With SCAN, we obtain for the yttrium niobium oxide YNbO4 in P2/c (remark: doubtful: it includes the strain energy of another functional's geometry) a ΔE_f of -3.44 eV/atom.

With PBEsol, we obtain for the beryllium iron nickel silicide BeFeNiSi in F-43m a ΔE_f of -0.56 eV/atom.

With PBE, we obtain for HgCdSTe in R3m a ΔE_f of -0.35 eV/atom.

With PBEsol, we obtain for Ga4Al2As5P in P1 a ΔE_f of -0.36 eV/atom.